Calculations on substitutional Zn on an Al site near the amorphous Al$_{2}$O$_{3}$/amorphous InGaZn$_{4}$O$_{7}$ interface (at a depth of 0.9 Å in amorphous Al$_{2}$O$_{3}$ from interface 2, 5-fold coordinated by O) with HISS (remark: one site in one model; involves a charge at which the stack's own anions bond to each other; not converged with the cell's size; the same calculation in HSE06 missed its lab check) yield an effective correlation energy U_eff at charge state 0 of 0.17 eV. Calculations on Os on Si's site in MoSi2 [I4/mmm] with optB86b-vdW on r²SCAN geometries (remark: not checked against measurements; may not be converged with the cell's size) yield an Os impurity formation energy, referenced to bulk Os and bulk Si of 3.85 eV.